Computed values

With r²SCAN+rVV10, we obtain for the neutral molybdenum vacancy (VMo) (site 2 of 2) in Mo2TiWSe8 (Pmm2) (24-atom cell, μ_i = μ_i(pure element)) a formation enthalpy of 5.1 eV.